{"compound": "α-cristobalite SiO2(101) surface with 4.9 single silanol groups per nm²", "system": "band of the Si-O stretch of OH bonded to Si (mixed with the bend of OH bonded to Si; antisymmetric Si-O stretch of OH bonded to Si; 5 modes per cell) at the reacting site before the step Si-O-H* + HfCl4 → Si-O-HfCl3* + HCl (earlier: SiCl4 binds at O-H and loses Cl as HCl, then H2O replaces the grafted group's Cl with OH, releasing HCl (three times)), 1.6 nm² surface cell", "method": "rev-vdW-DF2", "mean length of the stretching bonds [Å]": 1.644}